When Mg₆Si₂SO in C2/m, #12 is calculated with vdW-DF2 (remark: doubtful: it relaxed to a cell whose proportions differ from the given one's by over 8%), the alloy formation enthalpy from the Imma parent compounds Mg₃SiO and Mg₃SiS is 31.71 meV per atom.